Simulation summary

ordered Mg0.5Zn0.5Se [P-4m2, no. 115], Bi dopant on a Se site, chemically ordered alloy / hybrid DFT (HSE06) / shortest Bi–Se bond length, q = +3: 2.76 Å / Bi off-site displacement, q = +3: 1.19 Å / shortest Bi–Zn bond length, q = +1: 2.68 Å / Bi off-site displacement, q = +1: 0.49 Å / shortest Bi–Zn bond length, q = -1: 2.56 Å / Bi off-site displacement, q = -1: 0.10 Å